With PBEsol+DMFT, we obtain for a (10$\bar{1}$0) slab of Ag$_2$CrO$_2$ [P$\bar{3}$m1] (10.1 Å thin film) a largest lasting moment of a d shell in the paramagnet of 2.900 μB and a largest instantaneous moment of a d shell of 3.052 μB.
With r2SCAN, we obtain for a (101) slab of Rh$_5$AgIn$_4$ [P4/mmm] (6.2 Å thin film) a mean distance to the nearest neighbour of 2.660 Å, a distance between the film's outermost nuclei of 5.468 Å and a shortest distance between two atoms of 2.594 Å.
Calculations on a neutral nitrogen monovacancy (next to 1 Al and 3 Ga) in Ga$_4$Al$_3$N$_3$P$_4$ [Cm] (42-atom supercell) with BEEF-vdW (remark: doubtful) yield a net spin moment of the cell of 0.111 μB and a largest spin moment on one atom of 0.013 μB.
With PBEsol, we obtain for Si substituting for Ge in FeGaGe [Fddd] (1 in 12) a lattice constant a of 4.716 Å, a lattice constant b of 8.530 Å, a lattice constant c of 16.35 Å, a mean distance from the doped site to its 15 nearest neighbours of 2.848 Å and a change in volume per atom of -0.530 %.
With HSE06, we obtain for a neutral Ag-on-Au antisite (site 2 of 3) in Ba2Au4AgSi3 [P-4m2] (30-atom cell, from the pure elements) (remark: doubtful: it includes the strain energy of another functional's geometry) a formation energy of 0.47 eV.
With r2SCAN, we obtain for a (001) slab of Au$_2$Ag$_8$Zn [C2/m] (12.3 Å thin film) a density of states within about 0.2 eV of the Fermi level of 0.267 states/eV per atom.
Calculations on a (100) slab of Ni$_3$Sn [I4/mmm] (5.6 Å thin film) with LDA yield a density of states within about 0.2 eV of the Fermi level of 1.295 states/eV per atom.
Calculations on a neutral oxygen monovacancy (site 2 of 3) in BaTiAs$_2$O$_8$ [C2/m] (36-atom supercell) with r2SCAN yield a mean outward shift of the defect site's first shell of neighbours of -0.204 Å and a largest shift of a host atom of 0.360 Å.
Calculations on a slab cut parallel to the (001) plane of Pd$_2$Au$_4$In$_3$ (film thickness ~8 Å, plane indexed on the ordered lattice, Sn replacing the outermost In atoms) with r2SCAN yield a work function of 4.62 eV.
Calculations on Ba$_2$Ca$_2$SbBiS [I4mm] with MS-PBEl yield a computed widest gap near the Fermi level of 0.732 eV and a computed gap between filled and empty levels of 0.732 eV.
Calculations on a neutral cobalt-on-scandium antisite defect in ScCoBN [P4/nmm] (32-atom simulation cell, with respect to the elemental phases) with PBEsol yield a formation energy of 5.60 eV.
Calculations on gold on the cadmium site in TlCdZrF$_7$ [Cmcm] (sublattice concentration 1/4) with HSE06 yield a lattice constant a of 6.818 Å, a lattice constant b of 11.46 Å, a lattice constant c of 8.473 Å, a mean distance from the doped site to its 7 nearest neighbours of 2.386 Å and a change in volume per atom of 0.404 %.
Calculations on ZnAl [P4/mmm] with r2SCAN yield a lattice constant a of 2.805 Å and a lattice constant c of 3.895 Å.
Calculations on Pt$_2$Ni [I4/mmm] with r2SCAN yield a net magnetic moment of 0.58 μB/atom.
With HSE06, we obtain for Mg2CdZn4O7 [R3m] a computed widest gap near the Fermi level of 2.078 eV and a computed gap between filled and empty levels of 2.078 eV.
With r2SCAN, we obtain for Nb3Cr [Fm-3m] a lattice constant a of 6.389 Å.